First-principles data

Formula & Case & Functional & Remark & log10 of the barrier-crossing rate in s⁻¹ per vacant site from the gas phase at 300 °C and 1 Torr & log10 of the barrier-crossing rate in s⁻¹ per vacant site from the gas phase at 400 °C and 1 Torr & lg(k/s⁻¹) for passage over the barrier from the adsorbed state at 100 °C & lg(k/s⁻¹) for passage over the barrier from the adsorbed state at 200 °C & lg(k/s⁻¹) for passage over the barrier from the adsorbed state at 300 °C & lg(k/s⁻¹) for passage over the barrier from the adsorbed state at 400 °C \\
\hline
hydroxylated α-cristobalite SiO2(101) (single silanols, 4.9 OH/nm²) & reaction O-ZnCl* + H2O → O-Zn(OH)* + HCl (co-reactant's ligand exchange; following O-H* + ZnCl2 → O-ZnCl* + HCl; the grafted Zn is bonded to one O and one OH of the surface), 1.63 nm² surface cell & transition-state theory on r2SCAN+rVV10 & this method missed its lab check on barriers; the products lie above the transition state & -0.6 & -0.3 & -4.7 & -1.2 & 1.1 & 2.7 \\